Computed values

a (11-24) grain boundary in Ru, second form, with C in hole 3 by r2SCAN (VASP, on a learned potential's structure, cutoff ev: 450, mesh ang: 32, semicore: True) => per-defect segregation energy -1.26 eV, grain boundary energy (GBE) 1.49 J m-2
Σ = 5 (310) molybdenum grain boundary modeled in a 2-fold cell with sulfur segregated to the spacious substitutional site by r2SCAN (our DFT code, on a learned potential's structure, mesh ang: 32) => per-defect segregation energy -1.86 eV
a Σ3(111) grain boundary in Rh with S in hole 1 by LDA (VASP, on a learned potential's structure, grain ang: 16, mesh ang: 48, relaxed ang: 10) => per-defect segregation energy -0.33 eV
Mo Σ13(134) GB with the atom at its compressed site removed (2× supercell) by PET-MAD (a learned potential, grain ang: 15, relaxed ang: 10) => per-defect segregation energy 0.00417 eV, grain boundary energy (GBE) 2.56 J m-2, excess free volume 0.328 angstrom
N-doped Rh Σ11(113) grain boundary (interstitial site 1, 2-fold cell) by r2SCAN (our DFT code, on a learned potential's structure, mesh ang: 32) => per-defect segregation energy -0.36 eV
a Σ13(320) grain boundary in Cu, second form, with O in hole 1 by PET-MAD (a learned potential) => per-defect segregation energy -0.96 eV, grain boundary energy (GBE) 0.52 J m-2, excess free volume 0.346 angstrom
Σ17(223) grain boundary in Cu with substitutional S at the loose site by PET-MAD (a learned potential, grain ang: 18, relaxed ang: 12) => per-defect segregation energy 0.0700 eV, excess free volume 0.775 angstrom
Mo Σ17(334) GB with S and C on the large- and small-volume substitutional sites, respectively by DFT (r2SCAN) => per-defect segregation energy -1.56 eV, grain boundary energy (GBE) 0.308 J m-2, excess free volume 0.969 angstrom, GB resistance-area product (RA) 1.171 fΩ m²
a Σ27(115) grain boundary in Co with B for its tight atom by DFT (r2SCAN) => per-defect segregation energy -1.76 eV, excess free volume 0.386 angstrom
a Σ19(331) grain boundary in Rh with S in hole 1 and N for its roomy atom by r2SCAN (our DFT code, on a learned potential's structure, coarse mesh) => per-defect segregation energy -0.99 eV
Cu Σ11(332) grain boundary with C at interstitial site 1 and O substituted at the loose site by r2SCAN (our DFT code, on a learned potential's structure, mesh ang: 32) => per-defect segregation energy -0.96 eV
(20-21) grain boundary in ruthenium doped interstitially with oxygen at position 2 by PET-MAD (a learned potential) => per-defect segregation energy -0.96 eV, excess free volume 0.336 angstrom
Σ9(114) GB in tungsten with interstitial O at site 1 in a 2-fold supercell by r2SCAN (our DFT code, on a learned potential's structure, grain ang: 15, mesh ang: 32, relaxed ang: 11) => per-defect segregation energy -2.53 eV, grain boundary energy (GBE) 1.73 J m-2
a Σ5 twist (100) grain boundary in Cu with its roomy atom taken out by r2SCAN (our DFT code, on a learned potential's structure, coarse mesh) => per-defect segregation energy -0.739 eV, grain boundary energy (GBE) 1.109 J m-2
S-decorated Ru (11-21) grain boundary (interstitial sites 1 and 2 + loose substitutional site) by r2SCAN (VASP, on a learned potential's structure, cutoff ev: 450, mesh ang: 32, semicore: True) => per-defect segregation energy -1.82 eV
model 2 of the (10-13) boundary between Ru grains with the most tightly packed atom removed by r2SCAN (VASP, on a learned potential's structure, cutoff ev: 450, mesh ang: 32, semicore: True) => per-defect segregation energy -1.38 eV, grain boundary energy (GBE) 2.158 J m-2
Σ13(320) GB in Rh with S_i (site 1) + Si_Rh (roomy site) + P_Rh (tight site) by PET-MAD (a learned potential) => per-defect segregation energy -1.27 eV, grain boundary energy (GBE) -0.91 J m-2, excess free volume 1.72 angstrom
Σ9(221) boundary in iridium with its spacious atomic site left vacant by r2SCAN (VASP, on a learned potential's structure, cutoff ev: 450, mesh ang: 45) => per-defect segregation energy -1.32 eV, grain boundary energy (GBE) 1.46 J m-2
C-doped W Σ3(112) grain boundary (interstitial site 1, 2-fold supercell) by DFT (r2SCAN) => per-defect segregation energy -1.82 eV, grain boundary energy (GBE) -0.34 J m-2, excess free volume 0.299 angstrom, GB resistance-area product (RA) 1.065 fΩ m²
Σ9(114) Mo GB interstitially co-doped with O (position 1) and C (position 3) by DFT (r2SCAN) => per-defect segregation energy -1.96 eV, grain boundary energy (GBE) -0.87 J m-2, excess free volume 0.730 angstrom, GB resistance-area product (RA) 1.163 fΩ m²
Σ = 5 (210) boundary in molybdenum containing oxygen in interstitial void 2 by r2SCAN (VASP, on a learned potential's structure, cutoff ev: 450, mesh ang: 32, semicore: True) => per-defect segregation energy -2.30 eV
Cl-doped W Σ9(114) GB (configuration 2, dopant in place of the host atom with large free volume) by HSE06 (our DFT code, on a learned potential's structure, coarse mesh) => per-defect segregation energy -2.66 eV
Σ9(114) W GB interstitially co-doped with Si (position 1) and C (position 3) by DFT (r2SCAN) => per-defect segregation energy -1.67 eV, grain boundary energy (GBE) 0.1 J m-2, excess free volume 0.864 angstrom, GB resistance-area product (RA) 1.728 fΩ m²
Σ = 5 (210) boundary in iridium containing phosphorus in interstitial void 1 by r2SCAN (our DFT code, on a learned potential's structure, mesh ang: 32) => per-defect segregation energy -2.58 eV